## antifluorite disodium telluride
revPBE results
remark: doubtful: it includes the strain energy of another functional's geometry
E_f: -0.91 eV/atom
observed: formation enthalpy -349.4 kJ/mol, or -1.207 eV/atom (298 K)

## WMo3Se2Te6 [Pm, #6]
PET-MAD-S 1.6 (machine-learned potential) results
remark: doubtful: it includes the strain energy of another functional's geometry
E_f: -0.30 eV/atom

## ZrTiN2 [C2/m]
SevenNet-l3i5 (machine-learned potential) results
E_f: -1.68 eV/atom

## LuNbSe6 (lutetium niobium selenide) [Pm, #6]
PET-MAD-S 1.6 (machine-learned potential) results
remark: doubtful: it includes the strain energy of another functional's geometry
E_f: -0.95 eV/atom

## In8Te2Se3S3 [P3m1, #156]
r²SCAN+rVV10 results
remark: doubtful: it includes the strain energy of another functional's geometry
E_f: -0.60 eV/atom

## Sn3PbGe4Si4 [Cm, #8]
MACE-MPA-0 (machine-learned potential) results
E_f: 0.13 eV/atom

## Hf3N4 [Fd-3m]
revPBE results
E_f: -1.73 eV/atom

## Y2GeI2 [R-3m, #166]
PBE+D3(BJ) results
E_f: -1.46 eV/atom

## monoclinic caesium dihydrogen phosphate [P21/m, #11]
r²SCAN+D3(BJ) results
remark: doubtful: it includes the strain energy of another functional's geometry
E_f: -1.99 eV/atom
observed: formation enthalpy -374 kcal/mol (298 K)

## IrSbS [Pmn21, #31]
PET-OMAD-S (machine-learned potential) results
E_f: -0.48 eV/atom

## AuIn intermetallic [P4/mmm, #123]
PET-OMAD-S (machine-learned potential) results
E_f: -0.11 eV/atom
observed: AuIn (phase not stated): formation enthalpy -10.8 kcal/mol (298.15 K)

## PtPdGe2 (platinum palladium germanide) [Pmn21, #31]
MACE-MPA-0 (machine-learned potential) results
E_f: -0.48 eV/atom

## spinel cadmium aluminum sulfide
DFT-r2SCAN results
E_f: -1.14 eV/atom

## NiBiP (nickel bismuth phosphide) [Pca21, #29]
DFT-PBEsol results
E_f: -0.15 eV/atom

## MoO3 (molybdic anhydride) [P6/mmm, #191]
DFT-PBE results
E_f: -1.85 eV/atom
observed: MoO3 (orthorhombic MoO3 type, Pnma): formation enthalpy -180.3 kcal/mol, or -1.955 eV/atom (298 K)

## NbWAl6 intermetallic [P4/mmm, #123]
DFT-PBEsol results
E_f: -0.27 eV/atom

## GaAlNP [R3m]
MACE-MPA-0 (machine-learned potential) results
E_f: -0.56 eV/atom

## WMoO6 [Pm], sheet, 1 layer
DFT-r2SCAN results
remark: doubtful: it includes the strain energy of another functional's geometry
E_f: -2.11 eV/atom

## NaLiTaNbO6 [R3]
DFT-PBE results
remark: doubtful: it includes the strain energy of another functional's geometry
E_f: -2.63 eV/atom

## Li2Pd3Pt9Cd2 [Fmm2]
PET-OMat-S (machine-learned potential) results
E_f: -0.28 eV/atom

## ScSnGeSbSe2S3 [P3m1]
DFT (LDA) results
remark: doubtful: it includes the strain energy of another functional's geometry
E_f: -0.74 eV/atom

## VMoNi4 [C2/m]
DFT-PBE results
E_f: -0.17 eV/atom

## BiSc3SeTe5 [Cm]
PBE+D3(BJ) results
E_f: -0.90 eV/atom

## TiRuNb2O8 [C222]
DFT-PBE results
remark: doubtful: it includes the strain energy of another functional's geometry
E_f: -2.34 eV/atom